MoB2O6 (010) surface (Pmn2_1, orthorhombic)
functional: r²SCAN
specific surface energy: 0.29 J m-2

Nb6WBi (312) surface (Pm-3, cubic)
functional: r²SCAN
specific surface energy: 2.27 J m-2

Ti2V3H (103) surface (I-4m2, tetragonal)
functional: r²SCAN
specific surface energy: 2.07 J m-2

ThNi2Al3 (11-21) surface (P6/mmm, hexagonal), NSP calculation
functional: r²SCAN
specific surface energy: 1.74 J m-2

Cu3CdAs4 (103) surface (I-42m, tetragonal)
functional: r²SCAN+rVV10
remark: perhaps lowered by a distortion
specific surface energy: 0.23 J m-2

Ag2BiIO6 (111) surface (P-1, triclinic)
functional: r²SCAN+rVV10
specific surface energy: 0.68 J m-2

Co5AlSi2 (11-20) surface (R-3m, rhombohedral)
functional: r²SCAN
specific surface energy: 2.02 J m-2

Ca2RuNbO7 (112) surface (Ima2, orthorhombic)
functional: r²SCAN
specific surface energy: 1.11 J m-2